Simulation summary

formula & system & functional & remark & result \\
\hline
SiH3Cl(ads) → SiH3(ads) + Cl(ads) on Mo3Si(110) (Si termination, O precoverage 17.0 nm⁻²) & A = 1.35 nm² & harmonic transition-state theory on RPBE//rev-vdW-DF2 & the surface itself rearranges; the layer rearranges into a lower form than its reference; it may split as it lands; the layer has a lower arrangement that the search missed; the barrier may be too high, as the path starts above the reactants' lowest state; counts from the reactant's rearranged layer; the top may be too high, as its layer is in a higher form than the reactant's; the search may have missed a lower arrangement of the layer; may include a further rebuilding of the surface; the reactant is unbound in this method, so this means little & log10 kf(200 °C) in s⁻¹ -24.7; log10 kf(300 °C) in s⁻¹ -18.4; log10 kf(400 °C) in s⁻¹ -14.0 \\
theta-alumina & Ga-for-Al substitution adjacent to a Mg-for-Al substitution, charge 0, spin 1/2, on the Al site with 4 O at a mean 1.77 Å and the Al site with 6 O at a mean 1.93 Å, about C1 symmetry, nucleus: Al with 6 O at 1.87 to 1.97 Å, 1.97 Å from the atom with the most spin & HSE06 & HSE06, which gave the structure, may spread the hole too far; the isotropic part lacks core polarization & isotropic ²⁷Al HFCC -15.1 MHz; ²⁷Al anisotropic hyperfine constant b (A∥ = a + 2b) 1.04 MHz \\
bare Si(100), with buckled dimers (p(2×2)) & band of the bend of CH bonded to two C and Hf (mixed with the C-C stretch of CH bonded to two C and Hf; the 3rd highest in wavenumber of 6 such; one mode per cell) at the reacting site after the step HfCp(NMe2)3 → Hf(C5H5)(NMe2)2* + NMe2*, 1.2 nm² cell & rev-vdW-DF2 & the product may have lower forms & ω_harm 1064 cm⁻¹ \\
reaction Ti(N(CH3)2)Cl2* → Ti(N(CH3)2)Cl* + Cl* on Si/Ti-terminated C54-TiSi2(131) (axes a < b < c) & - & harmonic transition-state theory on rev-vdW-DF2 & this method missed its lab check on barriers & log10 kf(200 °C) in s⁻¹ 3.8; log10 kf(300 °C) in s⁻¹ 5.5; log10 kf(400 °C) in s⁻¹ 6.6; log10 of the site-normalized backward rate constant in s⁻¹ at unit coverages, 300 °C 5.0 \\